Calculated properties

We ran DFT (r2SCAN) on ZrNb₃C₄(112̄0) (space group R3̄m) (6.4 Å thick film) and found that its WF is 3.7 eV. When an In substitutional on Ge in a sheet of Al₂PbGeI₂ (substitution level 1/4) is calculated with DFT-LDA (remark: doubtful), the WF is 4.3 eV. When a (001)-cut slab of FeCo₃ (roughly 8 Å in thickness, a {111} face of the cubic parent, outermost iron substituted with copper) is calculated with vdW-DF-cx, the WF is 4.9 eV. When TaW(010) (space group Cmmm) (6.9 Å thick film) is calculated with DFT (PBE), the WF is 4.8 eV. We ran HSEsol on YSc₂In₂N₅(100) (space group C2/m) (9.4 Å thick film) and found that its WF is 5.2 eV. We ran DFT-LDA on the (101) surface of Zr2Fe (space group I4/mcm) (8.3 Å film) and found that its WF is 3.9 eV. We ran DFT (PBE) on a (100)-cut slab of IrSi (≈8-Å-thick layer) and found that its WF is 5.0 eV. We ran DFT (PBE) on ordered Zr₀.₅Ti₀.₅Si(100) (space group Pmn2₁) (3.7 Å thick film) and found that its WF is 3.8 eV. We ran DFT (PBE) on a (110)-cut slab of ScRu (≈9-Å-thick layer) and found that its WF is 4.0 eV. When Pd₂InSb(100) (space group Pmma) (10.5 Å thick film) is calculated with DFT (PBE), the WF is 4.3 eV. We ran DFT (PBE) on a (100)-cut slab of CoAl₆ (roughly 9 Å in thickness, a {310} face of the cubic parent, outermost aluminum substituted with iron) and found that its WF is 4.4 eV. We ran DFT (r2SCAN) on NaAlGe(100) (space group P4/nmm) (6.3 Å thick film) and found that its WF is 3.7 eV.